{"formula": "substitutional Si at a lattice site 2.3 Å below the stepped Ru(10-15) surface", "xc": "rev-vdW-DF2", "remark": "this method missed its lab check on pure metals", "substitution energy of Si for Ru relative to bulk Si and bulk Ru [eV]": -0.86, "segregation energy ΔE_seg referenced to a like site 3.9 Å beneath the surface (negative values favour this site) [eV]": -0.48}
{"formula": "Si-terminated C54-TiSi2(111) surface with one Si atom at 3.1 Å depth replaced by Br", "case": "axes a < b < c", "xc": "rev-vdW-DF2", "remark": "this method missed its lab check on pure metals; the clean surface is partly reconstructed", "ΔE for host + HBr(g) → host with Br replacing one Si + ½ H2(g) + Si(s) [eV]": 1.99, "segregation energy ΔE_seg referenced to a like site 4.4 Å beneath the surface (negative values favour this site) [eV]": -0.04}
{"formula": "single Pt-for-Ni substitution 0.3 Å under the mixed Ni–Si termination of NiSi(111)", "case": "axes b < a < c", "xc": "BEEF-vdW on rescaled rev-vdW-DF2 geometries", "remark": "the same calculation in rev-vdW-DF2 missed its lab check on pure metals", "energy to replace one nickel atom with platinum, using solid platinum and ferromagnetic solid nickel as reservoirs [eV]": -0.65, "segregation energy ΔE_seg referenced to a like site 4.0 Å beneath the surface (negative values favour this site) [eV]": -0.52}
{"formula": "W_Ni defect 0.2 Å beneath the Al/Ni-terminated (110) surface of NiAl", "xc": "RPBE on rescaled rev-vdW-DF2 geometries", "remark": "the same calculation in rev-vdW-DF2 missed its lab check on pure metals", "energy to replace one nickel atom with tungsten, using solid tungsten and ferromagnetic solid nickel as reservoirs [eV]": 2.40, "segregation energy ΔE_seg referenced to a like site 4.2 Å beneath the surface (negative values favour this site) [eV]": 0.07}
{"formula": "N substituting for one Rh atom at a depth of 1.2 Å in Rh(110)", "case": "N relaxes off the site", "xc": "RPBE on rescaled rev-vdW-DF2 geometries", "remark": "the same calculation in rev-vdW-DF2 missed its lab check on pure metals; metastable, as a structure with a displaced host atom lies lower", "substitution energy E_sub with NH3 gas minus 3/2 H2 as the N reservoir and solid Rh as the Rh reservoir [eV]": 2.02, "segregation energy ΔE_seg referenced to a like site 5.2 Å beneath the surface (negative values favour this site) [eV]": -1.53}
{"formula": "Sn in place of one Mo atom 2.3 Å below the stepped Mo(321) surface", "xc": "rev-vdW-DF2", "remark": "this method missed its lab check on pure metals", "impurity formation energy E_form for Sn in place of Mo, relative to the elemental solids α-Sn and Mo [eV]": 0.94, "segregation energy ΔE_seg referenced to a like site 4.0 Å beneath the surface (negative values favour this site) [eV]": 0.22}
{"formula": "substitutional Zr on one Si site 1.5 Å below the Si-terminated CoSi2(111) surface", "xc": "rev-vdW-DF2", "remark": "this method missed its lab check on pure metals; the thin clean slab is slightly more stable with its upper planes slid", "substitution energy of Zr for Si relative to bulk Zr and bulk Si [eV]": 0.40, "segregation energy ΔE_seg referenced to a like site 6.1 Å beneath the surface (negative values favour this site) [eV]": -0.06}
{"formula": "Ti_Si in the topmost plane of tetragonal MoSi2(112) (Si termination)", "xc": "BEEF-vdW on rescaled rev-vdW-DF2 geometries", "remark": "the same calculation in rev-vdW-DF2 missed its lab check on pure metals", "substitution energy of Ti for Si relative to bulk Ti and bulk Si [eV]": -0.08, "segregation energy ΔE_seg referenced to a like site 4.4 Å beneath the surface (negative values favour this site) [eV]": -0.71}
{"formula": "one aluminum atom incorporated in MnP-type RhSi at the silicon lattice site 4.2 Å below the (011) surface terminated by silicon", "case": "axes b < a < c", "xc": "BEEF-vdW on rescaled rev-vdW-DF2 geometries", "remark": "the same calculation in rev-vdW-DF2 missed its lab check on pure metals", "substitution energy of Al for Si relative to bulk Al and bulk Si [eV]": 0.19}
{"formula": "bromine incorporated substitutionally at one site in the highest atomic plane of the stepped iridium (211) surface", "case": "Br relaxes off the site", "xc": "rev-vdW-DF2", "remark": "this method missed its lab check on pure metals", "ΔE for host + HBr(g) → host with Br replacing one Ir + ½ H2(g) + Ir(s) [eV]": -1.37, "segregation energy ΔE_seg referenced to a like site 4.6 Å beneath the surface (negative values favour this site) [eV]": -6.10}
{"formula": "substitutional Hf at a top-layer Si site of the Si-terminated IrSi(011) surface", "case": "axes b < a < c", "xc": "RPBE on rescaled rev-vdW-DF2 geometries", "remark": "the same calculation in rev-vdW-DF2 missed its lab check on pure metals", "substitution energy of Hf for Si relative to bulk Hf and bulk Si [eV]": 0.05}
{"formula": "In in place of one Cu atom 5.4 Å below the Cu(100) surface", "xc": "rev-vdW-DF2", "remark": "this method missed its lab check on pure metals", "substitution energy E_sub with InH3 gas minus 3/2 H2 as the In reservoir and solid Cu as the Cu reservoir [eV]": -1.75}